Calculated properties

| compound | space group | system | functional | result |
|---|---|---|---|---|
| Sc4BiSb2Se | P2/m | - | r2SCAN | volume 25 Å³ per atom |
| Cu3CoS4 | I-42m | - | r2SCAN | bulk modulus 88 GPa |
| PbBAsO5 | P3_1 | - | r2SCAN shifted to the HSE06 gap with spin–orbit coupling | onset of direct absorption at 1 per μm 5.15 eV; computed onset above band gap 0.20 eV; onset of direct absorption at 10 per μm 5.24 eV; direct absorption at 589 nm 0.00 per μm; efficiency of an ideal solar cell 0.5 μm thick by direct absorption 0.0 % |
| KDyW2O8 | C2/c | - | r2SCAN shifted to the HSE06 gap | refractive index at 589 nm (at 64° from c) 2.07; refractive index at 589 nm (at 23° from a) 2.12; refractive index at 589 nm (along b) 2.12 |
| PbNi2ScO6 | R3 | - | HSE06 | computed band gap 0.0 eV |
| TaNb2Ga2 | P4/mbm | - | r2SCAN | nearest neighbours (Ga–Ga) 2.45 Å; nearest neighbours (Nb–Ga) 2.61 Å; nearest neighbours (Ta–Ga) 2.72 Å |
| ScInWO6 | P-31c | - | r2SCAN | computed least direct gap 3.21 eV; computed band gap with spin-orbit coupling 3.04 eV |
| SrPt2Ge2 | I4/mmm | - | r2SCAN | interband ε2 (3 eV) 7.9; interband ε2 (5 eV) 6.2 |
| SrPdAu4 | P-6m2 | - | r2SCAN | formation energy -0.5 eV per atom |
| Ca2MnTaO6 | P2_1/m | - | r2SCAN+U shifted to the HSE06 gap | refractive index at 589 nm (at 30° from c) 2.09; refractive index at 589 nm (at 35° from a) 2.18; refractive index at 589 nm (along b) 2.30 |
| K2Y2NpS6 | C2/m | 237Np Mössbauer spectrum | r2SCAN+rVV10 | isomer shift against NpAl2 (Np) -4 mm/s |
| DyPoBr | Pmmn | - | r2SCAN+rVV10 | electron mass within layers 0.60 m_e; electron density of states mass 1.4 m_e; effective density of conduction states at 300 K 4e+19 per cm³; distance to the next conduction band 0.00 eV; hole mass 0.40 m_e; hole mass within layers 0.27 m_e |
| Cs2CeNp3O12 | R-3m | - | r2SCAN+U | mean Bader basin volume (Cs) 41.3 Å³; mean Bader basin volume (Ce) 15.9 Å³; mean Bader basin volume (Np) 14.1 Å³; mean Bader basin volume (O) 16.9 Å³ |
| MgRh6Al5 | Immm | - | r2SCAN | plasma frequency 4.34 eV; rms Fermi velocity 8.52 ×10⁵ m/s; resistivity times mean free path 24.7 ×10⁻¹⁶ Ω m²; lowest plasma frequency 4.11 eV; highest plasma frequency 4.64 eV; resistivity times mean free path along best axis 22.5 ×10⁻¹⁶ Ω m² |
| Sc3HfTi2N6 | C2/m | - | r2SCAN | elastic constant (C11) 495 GPa; elastic constant (C12) 120 GPa; elastic constant (C13) 124 GPa; elastic constant (C22) 498 GPa; elastic constant (C23) 126 GPa; elastic constant (C33) 495 GPa |
| Cr3Sb(PO4)6 | P1 | - | r2SCAN+U | bulk modulus 66 GPa |
| Na2TlSbBr6 | R3 | - | r2SCAN+rVV10 | formation energy -1.1 eV per atom |
| WRuB | C2/m | - | r2SCAN | mean Bader basin volume (W) 13.2 Å³; mean Bader basin volume (Ru) 14.4 Å³; mean Bader basin volume (B) 7.0 Å³ |
| Na2UCl6 | P42/mnm | - | r2SCAN+U | electrons per atom (filled shells, U 6d) 2.1; electrons per atom (filled shells, U 5f) 2.7; band centre from the valence band top (filled shells, U 5f) -0.77 eV; electrons per atom (filled shells, Cl 3p) 5.4; band centre from the valence band top (filled shells, Cl 3p) -2.34 eV |
| Y4Bi3Se | Cmmm | - | r2SCAN+rVV10 | electrons per atom (filled shells, Y 4d) 2.0; electrons per atom (filled shells, Bi 6s) 1.6; band centre from the Fermi level (filled shells, Bi 6s) -11.40 eV; electrons per atom (filled shells, Bi 6p) 3.9; band centre from the Fermi level (filled shells, Bi 6p) -2.85 eV; electrons per atom (filled shells, Se 4p) 4.7 |
| Sc3Cu2Ga7 | R-3m | - | r2SCAN | plasma frequency 3.96 eV; rms Fermi velocity 5.84 ×10⁵ m/s; resistivity times mean free path 19.0 ×10⁻¹⁶ Ω m²; lowest plasma frequency 3.71 eV; highest plasma frequency 4.08 eV; resistivity times mean free path along best axis 17.9 ×10⁻¹⁶ Ω m² |
| monoclinic MgWO4 | - | - | r2SCAN | electron mass (along b) 1.9 m_e; electron mass (at 11° from c) 2.8 m_e; electron mass (at 11° from the normal to the bc plane) 5.8 m_e |
| Ba2Ti3O8 | C2/m | - | r2SCAN | distance to the next valence band 0.09 eV |
| AcTeF | P6_3/mmc | - | r2SCAN+rVV10 | electrons per atom (filled shells, Te 5p) 4.4; band centre from the valence band top (filled shells, Te 5p) -1.41 eV; electrons per atom (filled shells, F 2p) 5.4; band centre from the valence band top (filled shells, F 2p) -5.49 eV |